Calculated properties

NbS$_{4}$Se$_{2}$Sn$_{2}$ [P3m1] (at the lattice parameters of NbMo$_{2}$S$_{4}$Se$_{2}$) was studied in LAK, where its density of electronic states g(E) within roughly 0.2 eV on either side of the Fermi level equals 0.288 states/eV per atom.